Calculated properties

| formula | symmetry | system | functional | remark | result |
|---|---|---|---|---|---|
| O monovacancy near the interface of HfO$_2$-capped, Ga-terminated GaAs(001) | - | 2.3 Å into the amorphous HfO2 from interface 2, the lower cation-terminated (001) face of GaAs against HfO2, at a site bonded to 3 Hf | DFT-HSE06 | one site in one model; the defect moves or rebonds away from this site; a charge may be bound only by the small cell; this method missed its lab check | Fermi contact coupling of 177Hf at the atom carrying the most spin, charge state +1 177.2 MHz |
| clean W(110) | - | Hf atom (bonded to 3 N and C, and to 3 W of the surface) of intact adsorbed HfCp(NMe2)3, coverage 0.88 per nm² | RPBE ΔSCF on r²SCAN+rVV10 geometries | its lab check passed, but had no case like this; partly dissociated, with a bond stretched by over 18%; its calibration, in a metal, may not carry over; less sure for a transition metal in a compound | Hf 4f7/2 core-level binding energy relative to E$_F$ (calibrated against one experimental peak) 14.91 eV |
| (0001) surface of ruthenium with every fcc hollow occupied by one hydrogen atom | - | N atom (bonded to 2 H and C, and to Ru of the surface; donating an H bond to O) of intact adsorbed (3-aminopropyl)triethoxysilane, coverage 0.63 per nm² | RPBE ΔSCF on r²SCAN+rVV10 geometries | not checked against measurements; at best metastable, as a reacted form is lower | core-level N 1s binding-energy shift (relative to N bonded to 2 H and C in gaseous APTES, after adding the adsorbate-free surface's work function) -0.52 eV |
| H interstitial near SiO$_2$/Si(001) with 1.5% biaxial tension | - | 1.2 Å into the amorphous SiO2 from interface 1, bonded to 1 Si at charge +1, bonded to 1 H at charge -1, Fermi level at the VBM of Si, against H2 molecules | HISS | one site in one model; includes a wider rearrangement of the stack; not checked against measurements | defect formation energy in charge state +1 -0.28 eV |
| Y-substituted polar orthorhombic Hf$_{0.5}$Zr$_{0.5}$O$_2$ with Y on 12.5% of cation sites and 3.12% of the O sites vacant to compensate it | - | (001) film at +2% biaxial strain, one quasi-random Hf14Zr14Y4O62 cell, uniform polarization reversal with oxygen crossing the cation planes, through Pbcm | HSE06 on r²SCAN+rVV10 geometries | not checked against measurements | polarization reversal barrier 199.7 meV per formula unit |
| Rh in place of one Ti atom 5.1 Å below the Si/Ti-terminated TiSi(210) surface | - | axes b < c < a | RPBE on rescaled rev-vdW-DF2 geometries | the same calculation in rev-vdW-DF2 missed its lab check on pure metals | substitution energy of Rh for Ti relative to bulk Rh and bulk Ti 1.10 eV |
| CH$_3$CHCH/D0_23-ZrAl$_3$(110) (Al-terminated) | - | - | RPBE//rev-vdW-DF2 | the same calculation in rev-vdW-DF2 missed its lab check | formation energy ΔE$_f$ with respect to gaseous CH$_4$ and H$_2$ 3.01 eV |
| hexagonal titanium aluminum carbide Ti$_2$AlC | P6$_3$/mmc | Sn$_\text{C}$ | DFT-r2SCAN | - | partial charge on tin from Bader analysis -1.05 e; μ(Sn) 0 μ_B; relaxation volume 25.5 Å3; minimum Sn-Ti distance 2.46 angstrom; minimum Sn-C distance 3.10 angstrom |